Computed values

rev-vdW-DF2 predicts that Zr(CH3C(CH2)CH3)F3 adsorbed on Al-terminated D023-ZrAl3(110) has a longest Zr-F bond length within the adsorbate of 2.16 Å.